Cu in Fm-3m, crystal surface cut parallel to the (7 7 -1) plane, vicinal to (110), no surface reconstruction
functional: RPBE on rescaled PBEsol geometries
remark: not checked against measurements
work function: 4.22 eV